Simulation summary

r²SCAN predicts that a sulfur substitutional on oxygen in monoclinic ZrO2 (on the 4e site with 3 Zr + 1 O neighbours at a mean 2.21 Å) has a net atomic charge of S from Bader analysis, defect charge state +6 of 2.59 e, a net atomic charge of S from Bader analysis, defect charge state +4 of 1.19 e, a net atomic charge of S from Bader analysis, defect charge state +2 of -0.11 e, a net atomic charge of S from Bader analysis, defect charge state 0 of -1.14 e and a net atomic charge of S from Bader analysis, defect charge state -2 of -1.27 e.